First-principles data

We ran SevenNet-0 (machine-learned potential) on Mo2VN3 (P-6m2, #187) and found that its Voigt–Reuss–Hill shear modulus is 97.61 GPa, its polycrystalline Young's modulus (Hill) is 264.5 GPa, its single-crystal elastic constant C11 is 431.6 GPa, its single-crystal elastic constant C12 is 242.9 GPa, its single-crystal elastic constant C13 is 172.8 GPa and its single-crystal elastic constant C33 is 729.8 GPa. We ran PET-MAD-S 1.6 (machine-learned potential) on GaAlInN3 (P3m1) and found that its Voigt–Reuss–Hill shear modulus is 130.1 GPa, its polycrystalline Young's modulus (Hill) is 330.2 GPa, its single-crystal elastic constant C11 is 452.0 GPa, its single-crystal elastic constant C12 is 163.0 GPa, its single-crystal elastic constant C13 is 97.59 GPa and its single-crystal elastic constant C33 is 521.4 GPa. We ran rigid-ion Morse (force field) on Ti3SrBa2O9 (Amm2, #38) (remark: doubtful) and found that its Voigt–Reuss–Hill shear modulus is 89.34 GPa, its polycrystalline Young's modulus (Hill) is 226.9 GPa, its isotropic Poisson ratio (VRH) is 0.270, its longitudinal sound velocity vl (polycrystalline) is 7.040 km/s, its aggregate shear-wave velocity VS is 3.952 km/s and its Debye temperature ΘD from the average sound velocity is 563.0 K. When ordered Hg0.5Zn0.5S0.5Te0.5 (R3m, #160) is calculated with Stillinger-Weber (force field), the Voigt–Reuss–Hill shear modulus is 23.78 GPa, the polycrystalline Young's modulus (Hill) is 63.54 GPa, the single-crystal elastic constant C11 is 99.58 GPa, the single-crystal elastic constant C12 is 49.73 GPa, the single-crystal elastic constant C13 is 45.18 GPa and the single-crystal elastic constant C33 is 102.0 GPa.